| Crystal | Symmetry | System | Functional | Remark | Result |
|---|---|---|---|---|---|
| intermetallic La<sub>3</sub>YNi<sub>8</sub> | Cm, No. 8 | neutral La monovacancy (next to 1 La, 12 Ni and 3 Y), 36-atom supercell, elemental reference states | hybrid DFT (HSE06) | doubtful: it includes the strain energy of another functional's geometry | E<sub>form</sub> -1.09 eV |
| Cd<sub>5</sub>ZnS<sub>5</sub>Te | P3m1, No. 156 | substitutional Hg on the Cd site (site 3 of 5), on 1 of 20 sublattice sites | PET-OMat-S+D3(BJ) (machine-learned potential) | - | substitutional energy 0.99 eV |
| K2TaNbO6 | Cm | Hf substituting for Ta, 1 in 4 | DD-RSH-CAM | doubtful | net μ<sub>spin</sub> per cell 1 Bohr magnetons |
| BaPt4Si4 | I4/m | (100) surface, 16.9 Å film | DFT (PBEsol) | doubtful | density of states N(E) averaged over approximately E<sub>F</sub> ± 0.2 eV 0.321 states/eV per atom |
| Ag<sub>2</sub>AlBS<sub>4</sub> | C2, No. 5 | - | DSH | - | computed band-gap energy 3.67 eV |
| zinc metagermanate ilmenite | - | substitutional Pb on the Zn site, on 1 of 8 sublattice sites | HISS | - | computed max. energy gap near E<sub>F</sub> 3.355 eV; computed ε(lowest unoccupied) − ε(highest occupied) 3.355 eV |
| intermetallic TiFeIrGa | F-43m, No. 216 | (110) surface plane, 10.5 Å slab | MACE-MPA-0 (machine-learned potential) | - | E<sub>surf</sub> 1.92 J/m^2 |
| titanium iron silicide (TiFe<sub>2</sub>Si) | Fm-3m, No. 225 | (110) surface plane, 8.0 Å slab | DFT (PBEsol) | - | E<sub>vac</sub> − E<sub>F</sub> 4.51 eV |
| intermetallic Pt<sub>7</sub>Cu<sub>5</sub> | C2, No. 5 | substitutional Au on the Pt site (site 3 of 5), on 1 of 21 sublattice sites | r2SCAN+rVV10 | - | density of states N(E) averaged over approximately E<sub>F</sub> ± 0.4 eV 0.822 states/eV per atom |
| hafnium germanate | P4/nbm, No. 125 | neutral Ge monovacancy, 48 atoms/cell | hybrid DFT (HSE06) | - | computed max. energy gap near E<sub>F</sub> 3.297 eV; computed ε(lowest unoccupied) − ε(highest occupied) 0.294 eV; net μ<sub>spin</sub> per cell 4 Bohr magnetons; maximum local spin moment 0.875 Bohr magnetons |
| GeBiSbTe4 | P2, no. 3 | neutral Te self-interstitial, supercell of 28 atoms | hybrid DFT (HSE06) | - | computed ε(lowest unoccupied) − ε(highest occupied) 0.000 eV |
| Zr<sub>3</sub>GeO<sub>8</sub> | I-42m, No. 121 | substitutional Cd on the Ge site, on 1 of 4 sublattice sites | hybrid DFT (HSE06) | - | computed max. energy gap near E<sub>F</sub> 4.515 eV; computed ε(lowest unoccupied) − ε(highest occupied) 0.000 eV; net μ<sub>spin</sub> per cell 2 Bohr magnetons; maximum local spin moment 0.282 Bohr magnetons |